DFT results

rhombohedral FeBiO$_{3}$ (R3c), -3% (0001) biaxial strain; r2SCAN (remark: without LO-TO splitting); highest-frequency Γ mode without LO–TO splitting 666 cm^-1; vs experiment: unstrained FeBiO3 (rhombohedral R3c): highest zone-centre phonon = 525 cm⁻¹ (bulk sample, E mode, Raman spectroscopy)
TiS2 (P42/mnm), at 4 GPa; LDA; lowest optical phonon frequency at Γ (imaginary shown as negative) 22.86 cm^-1
ZrLiKF$_{6}$ (P312); LDA; polycrystalline shear modulus in the Voigt-Reuss-Hill approximation 14.21 GPa; aggregate Young's modulus Y (VRH) 37.40 GPa; elastic stiffness constant C$_{11}$ 61.69 GPa; elastic stiffness constant C$_{12}$ 31.29 GPa; elastic stiffness constant C$_{13}$ 24.52 GPa
Hg$_{2}$Ag$_{2}$P$_{2}$Se$_{3}$S$_{5}$ (P1); LDA; mean atomic volume 21.5 Å³/atom
Al$_{2}$InSc$_{2}$N$_{5}$ (R3m); PBEsol; E$_{form}$ -1.23 eV/atom
MgSb$_{4}$O$_{8}$ (P$\bar{1}$); r2SCAN; electron effective mass 1.33 m0
2H-WSe2 (P63/mmc); rev-vdW-DF2; lowest optical phonon frequency at Γ (imaginary shown as negative) 22.26 cm^-1
TaNb3Mo4 (Pmmm); HISS; mean atomic volume 16.4 Å³/atom
Zn$_{4}$S$_{2}$SeTe (Pm), uniaxially strained by +1.6% along [100]; PBEsol (remark: without LO-TO splitting); highest-frequency Γ mode without LO–TO splitting 307 cm^-1
TaNa$_{3}$Se$_{4}$ (I$\bar{4}$2m); r²SCAN+D3(BJ)-ATM; mean atomic volume 31.4 Å³/atom
PtHfSrAs$_{2}$ (I$\bar{4}$m2); HISS; mean atomic volume 22.8 Å³/atom
AlInTe$_{2}$ (I4/mcm); LDA (remark: doubtful: it includes the strain energy of another functional's geometry); E$_{form}$ -0.34 eV/atom